First-principles data

Mo4Cr9 (space group R-3m)
functional: PET-OMat-S (machine-learned potential)
G_VRH: 61.36 GPa
Young's modulus E in the Hill approximation: 168.8 GPa
stiffness matrix element C11: 316.6 GPa
stiffness matrix element C12: 191.4 GPa
stiffness matrix element C13: 170.2 GPa
stiffness matrix element C33: 328.8 GPa

Ba2CrO3F (space group P4/nmm), (100) surface, 5.9 Å film
functional: DFT (PBEsol)
largest on-site spin moment: 2.354 Bohr magnetons

Hf3Ni4As4 (space group P1), Si substituting for As (site 1 of 4), 1 in 12
functional: r2SCAN meta-GGA
lattice parameter along the a axis: 3.786 Å
unit-cell parameter b: 6.369 Å
c lattice constant: 7.169 Å
⟨d⟩ from the doped site to its 7 NNs: 2.504 Å
lattice volume change on a per-atom basis: -0.474 %

gamma′-AlNi3 (space group Pm-3m), rhenium substituting for nickel (Re_{Ni}), 1/24 substitution
functional: BLYP
density of states N(E) averaged over approximately E_F ± 0.4 eV: 0.957 states/eV per atom
net μ_spin per cell: 0.004 Bohr magnetons
largest on-site spin moment: 0.001 Bohr magnetons